First-principles data

We ran PBEsol+DMFT on the neutral point defect Li(I) in Li2NiO6I (#146) (40-atom cell) and found that its largest local d moment surviving at long times in the paramagnet is 1.439 μB and its highest instantaneous on-site magnetic moment of the d electrons is 1.637 μB.

We ran DFT (PBEsol) on an Ag3Cu(1 0 0) slab (#129) (5.7 Å film) and found that its density of states N(E) averaged over approximately EF ± 0.2 eV is 0.305 states/eV per atom.

When the point defect S(O) (next to 1 Ca and 2 Sn) in K2CaSnO4 (#10) (1 in 16) is calculated with hybrid DFT (HSE06) (remark: doubtful: it includes the strain energy of another functional's geometry), the energy of substitution is 2.3 eV.

When Cu3AsS4 (P-43m) is calculated with rev-vdW-DF2, the density of states N(E) averaged over approximately EF ± 0.4 eV is 0.468 states/eV per atom.

When a TlCuHfS3(1 1 0) slab (#63) (10.6 Å film) is calculated with hybrid DFT (HSE06), the electron affinity (EA) is 3.4 eV.

When a WPd5Cu4(1 1 0) slab (#123) (5.9 Å film) is calculated with DFT (PBEsol), the calculated energy gap is 0.0 eV.

We ran hybrid DFT (HSE06) on the (110) surface of TaNiAl2 (P4/mmm) (10.0 Å film) and found that its density of states N(E) averaged over approximately EF ± 0.2 eV is 0.373 states/eV per atom.

We ran DFT (r2SCAN) on the (110) surface of SrLa2 (I4/mmm) (13.2 Å film) and found that its average distance from each atom to its closest neighbor is 3.637 Å, its film thickness (nucleus to nucleus) is 11.49 Å and its smallest interatomic separation is 3.449 Å.

We ran r²SCAN+D3(BJ) on a neutral S-on-Se antisite (site 1 of 4) in NbWS2Se2 (Cm) (24-atom cell, from the pure elements) and found that its formation enthalpy is -0.5 eV.

We ran DFT (PBEsol) on Ti2VC3 (#139) and found that its density of states N(E) averaged over approximately EF ± 0.2 eV is 0.350 states/eV per atom.

When the neutral point defect v(Si) in Au5AgSi (#123) (28-atom cell) is calculated with hybrid DFT (HSE06), the density of states N(E) averaged over approximately EF ± 0.4 eV is 0.238 states/eV per atom.

When TaNiGe (#62) is calculated with DFT (r2SCAN), the density of states N(E) averaged over approximately EF ± 0.4 eV is 0.525 states/eV per atom.

We ran vdW-DF2 on Co3C2Se2O10 (#12) (remark: doubtful: the moment doesn't fit the electron count, so bands are partly filled on this k-mesh) and found that its maximum atom-resolved spin moment is 2.513 μB.

We ran DFT (r2SCAN) on the point defect Ca(Ba) in trigonal barium disilicide (16.7% Ca) and found that its density of states N(E) averaged over approximately EF ± 0.4 eV is 0.250 states/eV per atom.

When SrPbTi6O14 (Pm) is calculated with r²SCAN0, the E_onset (α = 10 μm⁻¹) is 5.374 eV, the R at 589 nm is 13.94 %, the RI at 589 nm is 2.191, the extinction coefficient k at 589 nm is 0.000, the RI at 193 nm is 2.897 and the extinction coefficient k at 193 nm is 1.263.

When the point defect Sn(Ti) in Cu3Au-type TiPt3 (25% Sn) is calculated with PBEsol+DMFT, the largest local d moment surviving at long times in the paramagnet is 0.062 μB and the highest instantaneous on-site magnetic moment of the d electrons is 1.549 μB.

When the neutral point defect P(V) (site 2 of 2) in VPO4F (#2) (28-atom cell) is calculated with PBE0-1/3, the cell spin magnetic moment is 4 μB.

We ran hybrid DFT (HSE06) on a neutral Ag-on-Zr antisite in Zr2AgAl2 (P4/mbm) (40-atom cell, from the pure elements) (remark: doubtful: it includes the strain energy of another functional's geometry) and found that its formation enthalpy is 1.8 eV.

We ran DFT (PBEsol) on a (110) thin film of Ca5PdAu4 (about 8 Å thick, with Cu for the outermost Au) and found that its E_vac − EF is 2.9 eV.

We ran DFT (PBEsol) on a Hf2ZrTiN2(0 1 0) slab (#38) (3.7 Å film) and found that its density of states N(E) averaged over approximately EF ± 0.2 eV is 0.892 states/eV per atom.

We ran DFT (PBEsol) on Y8ON3 (#21) and found that its atomic volume is 20 Å3/atom.

When a VNbO4(1 0 0) slab (#35) (9.9 Å film) is calculated with HISS, the calculated energy gap is 0.0 eV.

When a Ti4RuFe3(1 1 0) slab (#123) (4.2 Å film) is calculated with hybrid DFT (HSE06), the calculated energy gap is 0.0 eV.

When the neutral point defect Au(Ag) in Au2AgSn (#123) (32-atom cell, from the pure elements) is calculated with DFT (PBEsol), the formation enthalpy is 0.0 eV.